1. Cs1 Pd2 Te3 (R3̄m, No. 166): HSE06 theoretical least direct gap 0.68 eV, theoretical band gap with spin-orbit coupling 0.51 eV
2. BaZn3S4 (P3121): HSE06 theoretical least direct gap 3.21 eV
3. O5 Pb1 Si2 (P2₁/c, No. 14): r²SCAN theoretical least direct gap 4.54 eV
4. Ca1 F4 La1 Lu1 O2 (P3m1, No. 156): r²SCAN theoretical least direct gap 5.16 eV